Calculated properties

crystal, symmetry, case, functional, surface energy referenced to the bulk and molecular H2 [J/m²]
SiGe(100) surface, Pmma, H-capped slab of thickness 9.9 Å, PET-OMAD-S (machine-learned potential), 0.221